Calculated properties

| formula | space group | functional | result |
|---|---|---|---|
| HgGa₄As₄S | R3m | the study of doping limits (r²SCAN, against HSE06's band edges) | n-type doping limit (E_CBM − E_F) -0.08 eV; E_pin(p-type) − E_VBM 0.63 eV; lesser of the p-type doping limit above E_V and the n-type doping limit below E_C -0.08 eV |
| Ca2Si | Fm-3m | the study of doping limits (r²SCAN, against HSE06's band edges) | n-type doping limit (E_CBM − E_F) -1.13 eV; E_pin(p-type) − E_VBM 0.53 eV |
| K2(NO2)(NO3) | P1 | the study of doping limits (r²SCAN, against HSE06's band edges) | n-type doping limit (E_CBM − E_F) 0.24 eV |
| MgZn2Te3 | Cc | the study of doping limits (r²SCAN, against HSE06's band edges) | n-type doping limit (E_CBM − E_F) 0.38 eV; E_pin(p-type) − E_VBM -0.23 eV; larger of the doping-limit offsets E_C − E_lim(n) and E_lim(p) − E_V 0.38 eV |
| Tl2Cu2SnTe4 | Fmm2 | the study of doping limits (r²SCAN+rVV10, against HSE06's band edges) | n-type doping limit (E_CBM − E_F) 0.18 eV; E_pin(p-type) − E_VBM 0.30 eV |
| Ba2ZnS3 | Pnma | the study of doping limits (r²SCAN, against HSE06's band edges) | n-type doping limit (E_CBM − E_F) 0.22 eV; E_pin(p-type) − E_VBM 0.20 eV; larger of the doping-limit offsets E_C − E_lim(n) and E_lim(p) − E_V 0.22 eV |
| RbTaB₂O₆ | Pmn2₁ | the study of doping limits (r²SCAN, against HSE06's band edges) | n-type doping limit (E_CBM − E_F) 0.24 eV |
| spinel Y₂MgS₄ | - | the study of doping limits (r²SCAN, against HSE06's band edges) | n-type doping limit (E_CBM − E_F) -0.69 eV; E_pin(p-type) − E_VBM 0.79 eV; lesser of the p-type doping limit above E_V and the n-type doping limit below E_C -0.69 eV |
| ZrGe2O6 | P-31m | the study of doping limits (r²SCAN, against HSE06's band edges) | n-type doping limit (E_CBM − E_F) 0.83 eV; E_pin(p-type) − E_VBM 1.48 eV |
| InSbS₃ | Pnma | the study of doping limits (r²SCAN, against HSE06's band edges) | n-type doping limit (E_CBM − E_F) 0.26 eV; E_pin(p-type) − E_VBM 0.80 eV |
| BaZnO2 | Cmcm | the study of doping limits (r²SCAN, against HSE06's band edges) | n-type doping limit (E_CBM − E_F) 0.43 eV; E_pin(p-type) − E_VBM 0.32 eV |
| Sc2Se2S | C2/m | the study of doping limits (r²SCAN+rVV10, against HSE06's band edges) | n-type doping limit (E_CBM − E_F) -0.50 eV; E_pin(p-type) − E_VBM 0.24 eV; lesser of the p-type doping limit above E_V and the n-type doping limit below E_C -0.50 eV |
| HfSeS | P3m1 | the study of doping limits (r²SCAN+rVV10, against HSE06's band edges) | n-type doping limit (E_CBM − E_F) -1.04 eV |
| indium monosulfide (InS) | R3m | the study of doping limits (r²SCAN+rVV10, against HSE06's band edges) | n-type doping limit (E_CBM − E_F) -0.63 eV; E_pin(p-type) − E_VBM 0.03 eV |
| Sr2NdTaO6 | P21/c | the study of doping limits (r²SCAN, against HSE06's band edges) | n-type doping limit (E_CBM − E_F) 0.88 eV; E_pin(p-type) − E_VBM 1.75 eV; lesser of the p-type doping limit above E_V and the n-type doping limit below E_C 0.88 eV |
| MgBeTe₂ | I-42d | the study of doping limits (r²SCAN, against HSE06's band edges) | n-type doping limit (E_CBM − E_F) 0.62 eV; E_pin(p-type) − E_VBM -0.29 eV; lesser of the p-type doping limit above E_V and the n-type doping limit below E_C -0.29 eV |